First-principles data

Task: estimate the PBEsol+DMFT result for a Ni$_{Al}$ center in 211 MAX phase AlTa$_2$C (site fraction 1/8).
Answer: largest paramagnetic-state d-shell local moment at long times 0.187 μ_B and max. instantaneous d moment 1.073 μ_B

Task: estimate the PBEsol+DMFT result for Pd substituting for Al in CuAlTe2 (I-42d) (1 in 8).
Answer: largest paramagnetic-state d-shell local moment at long times 0.046 μ_B and max. instantaneous d moment 0.541 μ_B